HISS+SOC gives Ti3AsN2 [P63/mmc] (on the lattice of Ti3AuN2) a calculated bandgap of 0.00 eV. BEEF-vdW predicts that La₂Al₂SeS₃ [Cm] has a calculated bandgap of 0.41 eV. OFR2 predicts that FeCoB2 [Imm2] (on the lattice of FeRuB2) has a calculated bandgap of 0.00 eV. DD-RSH-CAM predicts that Rb2KBr3 [P-3m1] has a calculated bandgap of 7.50 eV. hybrid DFT (HSE06) predicts that LaNiON [Pmmm] has a calculated bandgap of 0.00 eV. DFT-LDA gives the Ba-Cu-Ga compound BaCu₂Ga [R3̄m] a calculated bandgap of 0.00 eV. DFT (PBEsol) gives rhombohedral NaN₃ a calculated bandgap of 4.02 eV. hybrid DFT (HSE06) predicts that BaMgAsBr [P4/nmm] (under biaxial strain of -1% in the (110) plane) has a calculated bandgap of 1.79 eV.